First-principles data

According to PBE+D3(BJ), BaPb3 (R-3m) (-1% uniaxial strain along [0001]) has a volume of 34 Å³/atom.
According to PBE+D3(BJ), NaAgGeS3 (P21) has a formation energy of -0.6 eV/atom.
According to HSE06@PBE, HfSiO4 (Cmmm) (+1.5% shear strain between [010] and [100]) has a theoretical smallest direct gap of 3.783 eV.
At the PET-OMat-S (machine-learned potential) level, MnPt2Co (P3m1) (remark: not the ground state) shows a formation energy of 0.0 eV/atom.
According to PBEsol, a free-standing 2D crystal of Si3C5 (-1.6% biaxial strain in its plane) has a theoretical smallest direct gap of 0.766 eV.
At the PBEsol level, ordered HgSe0.5Te0.5 (P4/mmm) shows a density of states within about 0.2 eV of the Fermi level of 0.541 states/eV per atom and a mean Fermi velocity of 7.026 10⁵ m/s.
At the PBE level, LiInOTe (Pmm2) (-2.25% biaxial strain in the (001) plane) (remark: doubtful) shows a shortest distance from O to its first shell of neighbours of 2.144 Å and a longest distance from O to its first shell of neighbours of 2.152 Å.
At the PBE+U level, Eu3Ga2As4 (C2/c) shows a lattice constant a of 13.53 Å, a lattice constant b of 10.54 Å, a lattice constant c of 6.822 Å and a β of the conventional cell of 91.00 °.